MACE-MPA-0 (machine-learned potential) predicts that a sheet of Sb2AsPO8 has a mixing enthalpy ΔH_mix with respect to SbAsO4 and SbPO4 in the same 2D structure of 3.911 meV per atom.